DFT results

Formula	System	Functional	Remark	Average high-frequency dielectric constant ε∞
tetragonal (P42/nmc) Hf0.5Zr0.5O2 with Ba on 3.12% of the cation sites and compensating vacancies on 1.56% of the O sites	clamped to the polar phase's (001) plane at +3% biaxial strain, in its own lowest orientation, one quasi-random Zr16Hf15BaO63 cell	DFT (LDA)	not checked against measurements; the tetragonal cell is distorted, and is tetragonal only on average	5.20
tetragonal (P42/nmc) Hf0.25Zr0.75O2 with uncompensated vacancies on 6.25% of the O sites	stress-free, one quasi-random Zr24Hf8O60 cell	DFT-HSE06	not checked against measurements	5.47
ZrO2, tetragonal, S.G. P42/nmc, cation sites 6.25% Ca and 6.25% W	cell and ions relaxed to zero stress, single Zr28Ca2W2O64 SQS cell	DFT-HSE06	not checked against measurements; the tetragonal cell is distorted, and is tetragonal only on average	4.66
tetragonal polymorph of HfO2 (P42/nmc)	coherent with the (111) plane of the polar phase at -3% biaxial strain, in its own most stable orientation	DFT-PBEsol	not checked against measurements; the tetragonal cell is distorted, and is tetragonal only on average	4.86
polar orthorhombic (Pca21) Hf0.5Zr0.5O2 with Mg on 6.25% of the cation sites and compensating vacancies on 3.12% of the O sites	stress-free, one quasi-random Hf15Zr15Mg2O62 cell	r2SCAN+rVV10	not checked against measurements	4.75
polar orthorhombic (Pca21) ZrO2 with La on 6.25% of the cation sites and W on 3.12% of the cation sites	cell and ions relaxed to zero stress, single Zr29La2WO64 SQS cell	DFT-HSE06	not checked against measurements	4.66
HfO2:Al (Pca2₁, 18.8% cation-site substitution, 4.69% of O sites vacant for charge balance)	cell and ions relaxed to zero stress, single Hf26Al6O61 SQS cell	r2SCAN+rVV10	not checked against measurements; the polar phase is strongly distorted	4.42
monoclinic (P21/c) ZrO2 with Si on 12.5% of the cation sites, with the dopants clustered on neighbouring sites	stress-free, Zr28Si4O64 cell	DFT-HSE06	not checked against measurements	4.32
germanium-doped tetragonal ZrO2 (space group P42/nmc) with clustered, neighbouring dopants occupying 12.5% of the cation sites	no external stress, supercell composition Zr28Ge4O64	r2SCAN+rVV10	not checked against measurements	4.99
monoclinic (P21/c) HfO2 with N on 3.12% of the anion sites and F on 3.12% of the anion sites	no external stress, supercell composition Hf32O60N2F2	r2SCAN+rVV10	not checked against measurements	4.60
P21/c-phase HfO2 with 12.5% of cation sites Al, 6.25% of cation sites Ti and 3.12% of O sites vacant to compensate charge	cell and ions relaxed to zero stress, single Hf26Al4Ti2O62 SQS cell	DFT (LDA)	not checked against measurements	4.88
Hf0.5Zr0.5O2:Sr (Pca2₁, 3.12% cation-site substitution, 1.56% of O sites vacant for charge balance)	cell and ions relaxed to zero stress, single Zr16Hf15SrO63 SQS cell	DFT-r2SCAN	not checked against measurements	4.82